amorphous Al2O3 with an amorphous HfO2 overlayer, O atom (bonded to 4 Hf at 2.11 to 2.59 Å; 4.5 Å from the defect's centre; 3.4 Å into the amorphous HfO2 from the other interface) at an O vacancy (charge +1; spin moment 1 μB; 4.1 Å into the amorphous HfO2 from the interface) in a stack; r2SCAN ΔSCF on HSE06 geometries (remark: atoms' shifts narrowly missed their lab check; one small model of the interface; the mean of any spin-split line; includes a wider rearrangement of the stack); O 1s core-level shift relative to the same atom in the defect-free structure: 0.22 eV